La2NiSn4 in No. 38 / r2SCAN / enthalpy of formation -0.71 eV per atom